DFT results

LAK on r2SCAN geometries run on a-InGaZnO4 (cooling rate 270 K/ps), In atom (neighbours O at 2.06, 2.07, 2.13, 2.16 and 2.24 Å; nearest metal Zn at 2.87 Å; 7.41 Å from the defect) at an O vacancy holding one H (charge 0; as H on metal; the missing O was bonded to 2 In and 2 Zn; nearest metals Zn at 1.7 Å, Zn at 1.7 Å, In at 2.7 Å, Ga at 3.0 Å and In at 3.2 Å) (remark: a learned potential made the glass; the structure isn't a minimum in HSE06; it may ionize in a larger cell; this form is never the stable one in HSE06) finished: site-projected s spin magnetisation (PAW sphere) = 0.003 electrons, np↑ − np↓ within the atomic PAW sphere = 0.003 electrons, d contribution to the atomic spin moment inside the PAW sphere = 0.001 electrons